DFT results

We ran r2SCAN on r2SCAN+rVV10 geometries on a surface Ru atom (bonded to 9 Ru, and to 2 C of the adsorbate; 0.1 Å above the adsorbate-free surface's top heavy atom; one of 2 alike) beside intact adsorbed HfCp2Cl2 on bare Ru(0001) (coverage 0.99 per nm²) (remark: partly dissociated, with a bond stretched by over 18%) and found that its ground-state q_Bader(Ru) is 0.09 e and its q_Bader(Ru) with the core hole (hole charge included) is -0.21 e.